1. hilgardite-1A (Ca2H2B5O10Cl) (P1): RS-DDH calculated maximum bandgap in the neighbourhood of the Fermi energy 8.501 eV, calculated energy gap between occupied and unoccupied states 8.501 eV